| formula | symmetry | case | method | remark | off-site displacement of Ge relative to the nearest Si site of the defect-free lattice [Å] |
|---|---|---|---|---|---|
| nickel disilicide | Fm-3m, No. 225 | added Ge atom, on a Si site, having kicked out the Si atom | DFT (r2SCAN) | the real crystal may never be dilute in its defects | 0.20 |